DFT (r2SCAN) predicts that CuCo2O3 (#71) has a magnetic moment per atom of 0.00 μB per atom.

DFT (r2SCAN) gives SmEr3S6 (P21/m) (remark: 4f levels left out) a computed band gap of 1.36 eV.

a learned potential, on a structure that the potential relaxed and DFT didn't predicts that KCuSi4O9 (#12) has a V_MLIP (MLIP-relaxed geometry, not DFT-relaxed) of 15.32 Å³/atom, a MLIP formation energy (MLIP-relaxed structure, no DFT relaxation) of -2.796 eV atom⁻¹ and a ΔE_MLIP vs. competing phases (MLIP-relaxed, not DFT-relaxed) of 46 meV per atom.

DFT (r2SCAN) gives Ag2HgSiS4 (#121) a density of 5.31 g/cm^3, a formation energy ΔEcp relative to the most competing phases of 11 meV per atom and a crystal binding energy relative to isolated atoms of 3.24 eV atom⁻¹.